Calculated properties

AlSb (space group #216), Ru_Al center / DD-RSH-CAM / r_min(Ru–Sb), charge state q = +1: 2.56 Å / Ru displacement from the ideal lattice site, charge state +1: 0.10 Å / r_min(Ru–Sb), charge state q = 0: 2.58 Å / Ru displacement from the ideal lattice site, charge state 0: 0.06 Å / r_min(Ru–Sb), charge state q = -1: 2.59 Å / Ru displacement from the ideal lattice site, charge state -1: 0.02 Å